compound  symmetry  case  theory  remark  total magnetic moment per atom [μB per atom]
CoPt₃  -  (111)-cut slab, about 11 Å thick, with Fe for the outermost Co  r2SCAN meta-GGA  -  0.91
scheelite-type neodymium arsenate  -  -  r2SCAN meta-GGA  -  0.50
Mg3ZnV2O8  R-3m  -  HSE06 hybrid DFT  -  0.14
trirutile Cr₂O₆W  -  (100) surface, 9.1 Å film  HSE06 hybrid DFT  not the ground state  0.67
FeMnTa₂  P4/mmm, #123  (110) surface, 4.3 Å film  r2SCAN meta-GGA  -  0.56
Ag₂Cu₂EuGe₄Sr  C222, #21  -  HSE06 hybrid DFT  -  0.69
NiPd₂  I4/mmm, #139  -  HSE06 hybrid DFT  -  0.59
BaO₄PbV  Cmcm, #63  -  DFT (PBEsol)  -  0.12